DFT (r2SCAN) predicts that neutral Vac_Pd (site 4 of 5) in intermetallic Sc3ZrPd12 (space group P4/mmm) (32-atom cell) has an average DOS within approximately ±0.4 eV of the Fermi level of 0.447 states/eV per atom.

r2SCAN+rVV10 predicts that neutral H_i in LaInO (lanthanum indium oxide) (space group P4/nmm) (24-atom cell) has an average DOS within approximately ±0.4 eV of the Fermi level of 0.364 states/eV per atom.

DFT-LDA gives Ag_Rh (site 2 of 3) in intermetallic IrRh5Pt4 (space group P4/mmm) (20% Ag) an average DOS within approximately ±0.4 eV of the Fermi level of 1.323 states/eV per atom.

hybrid DFT (HSE06) gives Mg_Ti in ordered Hf0.75Ti0.25C (space group C2/m) (1 in 6) an average DOS within approximately ±0.4 eV of the Fermi level of 0.174 states/eV per atom.

DFT (PBEsol) predicts that Co_Ni in Ni3N (nickel nitride) (space group P6322) (1 in 18) has an average DOS within approximately ±0.4 eV of the Fermi level of 0.777 states/eV per atom.

hybrid DFT (HSE06) gives intermetallic AuAgCu2 (space group Pmmm) an average DOS within approximately ±0.4 eV of the Fermi level of 0.222 states/eV per atom.

r2SCAN+SOC gives Li_Si in Ta2Si (tantalum silicide) (space group I4/mcm) (1 in 8) an average DOS within approximately ±0.4 eV of the Fermi level of 0.529 states/eV per atom.

mBEEF predicts that a neutral Si vacancy (site 4 of 4) in Nb4IrPd3Si4 (space group Pm) (24-atom cell) has an average DOS within approximately ±0.4 eV of the Fermi level of 0.504 states/eV per atom.

hybrid DFT (HSE06) gives Sr_La in La2CuAl6Si4 (lanthanum copper aluminum silicide) (space group R-3m) (1 in 8) an average DOS within approximately ±0.4 eV of the Fermi level of 0.222 states/eV per atom.

r2SCAN+D3(BJ)-ATM predicts that intermetallic Ca4Cu3Al (space group Pmm2) has an average DOS within approximately ±0.4 eV of the Fermi level of 0.624 states/eV per atom.

DFT (r2SCAN) gives neutral C_i in ScZr4Se8 (scandium zirconium selenide) (space group R-3m) (26-atom cell) an average DOS within approximately ±0.4 eV of the Fermi level of 0.305 states/eV per atom.

optB88-vdW predicts that neutral S_Nb in Nb2Pt3S8Se2 (space group P-3m1) (45-atom cell) (remark: doubtful: the cells may differ in a second way, such as a distortion that only some of them made, so their differences needn't come from the stated change) has an average DOS within approximately ±0.4 eV of the Fermi level of 0.269 states/eV per atom.

r2SCAN+rVV10 gives Ta substituting for Ti in MoSi2-type Ti2Pd (space group I4/mmm) (1 in 18) an average DOS within approximately ±0.4 eV of the Fermi level of 0.693 states/eV per atom.

DFT (PBEsol) gives Sc substituting for Nb in Zr3NbCu2 (space group P4/mmm) (1 in 4) an average DOS within approximately ±0.4 eV of the Fermi level of 1.053 states/eV per atom.

HSE12s predicts that Cu_Pd (next to 2 Ga, 8 Pd and 2 Zr) in intermetallic ZrPd6Ga (space group P4/mmm) (1 in 24) (remark: doubtful) has an average DOS within approximately ±0.4 eV of the Fermi level of 0.158 states/eV per atom.

DFT (PBEsol) predicts that P_Sb (site 4 of 4) in In5GaAs2Sb4 (space group Pm) (1 in 8) has an average DOS within approximately ±0.4 eV of the Fermi level of 0.479 states/eV per atom.